Formula; Space group; Case; Method; Remark; Substitution energy [eV]
PdBaSi3; I4mm; point defect Bi_Si (5-fold site), 1 in 15; PET-OMat-S (machine-learned potential); -; 0.4
Cu2HgI4; P-42m; In substituting for Hg, 1 in 4; DFT (LDA); doubtful: it includes the strain energy of another functional's geometry; 0.2
4Ha-TaSe2; -; point defect Ga_Ta (site 3 of 3), 1 in 12; rVV10; -; 2.2
Ba3SiO5; I4/mcm; point defect Fe_Si, 1 in 4; hybrid DFT (HSE06); doubtful: it includes the strain energy of another functional's geometry; 6.3
AlSiP; P3m1; In substituting for Al (next to 3 P and 1 Si), 1 in 18; DFT (LDA); doubtful: it includes the strain energy of another functional's geometry; 0.8
SrB6; Pm-3m; Ca substituting for Sr, 1 in 8; DFT (r2SCAN); -; 0.4
LaCa4B3O10; Cm; point defect S_O (site 2 of 6), 1 in 20; DFT (r2SCAN); -; 3.8
PbO2; Pnnm; point defect S_O, 1 in 16; DFT (PBEsol); -; 2.2